Computed values

[PBE0-D3(BJ)] gas-phase reaction SnCl2(OMe2) → SnCl2 + Me2O: Sn-O distance to the leaving ligand in the reactant = 2.381 Å, total Wiberg-Mayer bond order to the leaving ligand = 0.29, relaxed force constant of the bond that breaks = 49 N/m, Bader charge on the leaving ligand in the reactant = 0.05 e, electronic dissociation energy to unrelaxed fragments = 79 kJ/mol
[PBE0-D3(BJ)] gas-phase reaction Sn(OH) → Sn + OH: Sn-O distance to the leaving ligand in the reactant = 1.985 Å, total Wiberg-Mayer bond order to the leaving ligand = 0.94, relaxed force constant of the bond that breaks = 295 N/m, Bader charge on the leaving ligand in the reactant = -0.65 e, electronic dissociation energy to unrelaxed fragments = 373 kJ/mol
[PBE0-D3(BJ)] the gas-phase reaction SnCl4(OH2) → SnCl4 + H2O: Sn-O distance to the leaving ligand in the reactant = 2.473 Å, total Wiberg-Mayer bond order to the leaving ligand = 0.18, relaxed force constant of the bond that breaks = 23 N/m, Bader charge on the leaving ligand in the reactant = 0.04 e, electronic dissociation energy to unrelaxed fragments = 56 kJ/mol
[PBE0-D3(BJ)] the gas-phase reaction SnMe3(OCH2CF3) → SnMe3 + OCH2CF3: Sn-O distance to the leaving ligand in the reactant = 2.006 Å, total Wiberg-Mayer bond order to the leaving ligand = 0.64, relaxed force constant of the bond that breaks = 263 N/m, Bader charge on the leaving ligand in the reactant = -0.72 e, electronic dissociation energy to unrelaxed fragments = 375 kJ/mol
[PBE0-D3(BJ)] gas-phase reaction SnCl3(OPh) → SnCl3 + OPh: Sn-O distance to the leaving ligand in the reactant = 1.947 Å, total Wiberg-Mayer bond order to the leaving ligand = 0.70, relaxed force constant of the bond that breaks = 322 N/m, Bader charge on the leaving ligand in the reactant = -0.59 e, electronic dissociation energy to unrelaxed fragments = 260 kJ/mol
[PBE0-D3(BJ)] the gas-phase reaction Sn(OtBu)2 → Sn(OtBu) + OtBu: Sn-O distance to the leaving ligand in the reactant = 1.991 Å, total Wiberg-Mayer bond order to the leaving ligand = 0.81, relaxed force constant of the bond that breaks = 266 N/m, Bader charge on the leaving ligand in the reactant = -0.66 e, electronic dissociation energy to unrelaxed fragments = 353 kJ/mol
[PBE0-D3(BJ)] gas-phase reaction SnH3(OMe) → SnH3 + OMe: Sn-O distance to the leaving ligand in the reactant = 1.970 Å, total Wiberg-Mayer bond order to the leaving ligand = 0.72, relaxed force constant of the bond that breaks = 316 N/m, Bader charge on the leaving ligand in the reactant = -0.65 e, electronic dissociation energy to unrelaxed fragments = 323 kJ/mol
[PBE0-D3(BJ)] the gas-phase reaction SnCl3(OiPr) → SnCl3 + OiPr: Sn-O distance to the leaving ligand in the reactant = 1.930 Å, total Wiberg-Mayer bond order to the leaving ligand = 0.76, relaxed force constant of the bond that breaks = 352 N/m, Bader charge on the leaving ligand in the reactant = -0.56 e, electronic dissociation energy to unrelaxed fragments = 309 kJ/mol
[PBE0-D3(BJ)] the gas-phase reaction Sn(OiPr)4 → Sn(OiPr)3 + OiPr: Sn-O distance to the leaving ligand in the reactant = 1.952 Å, total Wiberg-Mayer bond order to the leaving ligand = 0.73, relaxed force constant of the bond that breaks = 317 N/m, Bader charge on the leaving ligand in the reactant = -0.61 e, electronic dissociation energy to unrelaxed fragments = 333 kJ/mol